Calculated properties

reaction Si3H8* → SiH3SiHSiH3* + H* on Si-terminated NiSi2(111) precovered with 1.7 PF3 per nm², slab cell with a surface area of 1.15 nm²
functional: r2SCAN+rVV10//rev-vdW-DF2
remark: the same calculation in rev-vdW-DF2 missed its lab check on clean surfaces' barriers
E_a from the adsorbed reactant: 0.56 eV
transition-state energy referenced to the vapor-phase reactant: 0.00 eV